K2CdSiSe4 in I-4 by r2SCAN+D3(BJ) => lowest optical-branch frequency at the BZ center (negative for an imaginary mode) 41.89 cm⁻¹, one-third of the trace of the high-frequency dielectric tensor 4.668, long-wavelength refractive index n_∞ averaged over polarisation directions 2.161, birefringence n_∥ − n_⊥ relative to the optic axis -0.116
MoPt2Al in P4/mmm, no. 123 by SCAN => D(E) averaged from about 0.2 eV below to about 0.2 eV above E_F 0.734 states/eV per atom, average Fermi velocity 4.135 10⁵ m/s
β-gallium monosulfide, starting from the P63/mmc structure by PBEsol+D3(BJ) => ΔE_f -0.8 eV atom⁻¹; vs experimental value: formation enthalpy -50 kcal/mol (298 K)
RbTlInNbTe4 in I222, no. 23 by r2SCAN => ρ 5.480 g/cm³, mean distance to the closest neighbouring atom 2.942 Å, unit-cell parameter a 8.203 Å, lattice parameter b 8.368 Å, lattice parameter c 8.899 Å, ⟨d_NN⟩ (Rb site, 14-fold coordination) 4.013 Å